Calculated properties

Ra$_2$PtI$_2$ in Pnma, no. 62; r²SCAN+rVV10; magnetic moment 0.00 μB per atom